Compound	Symmetry	Case	Functional	Remark	Minimum incident Xe ion energy to transfer the threshold displacement energy (any surviving defect) [eV]	E_min of electrons to transfer E_d (any surviving defect) [keV]
BN	-	recoiling B atom, hexagonal BN structure, bonded to 3 N, 192-atom cell at 0 K, at r2SCAN+rVV10's lattice, kicked about 3° off [-1010], 3° from pointing at a bonded neighbour, on a line that passes 0.1 Å from the N atom 1.4 Å ahead	r2SCAN molecular dynamics	not checked against measurements; from the kinematics of one head-on collision with a free atom	133	159
GaN	#186	nitrogen recoil atom, B4 (wurtzite) structure, knock-on atom with 4 bonds to Ga, 192-atom box at 0 K, impulse tilted about 3° from one bond and directed towards its other end, 3° from aiming at a first neighbour, at 71° to the c axis, Ga atom at forward distance 1.9 Å and lateral offset 0.1 Å	r2SCAN molecular dynamics	not checked against measurements; from the kinematics of one head-on collision with a free atom	81.5	157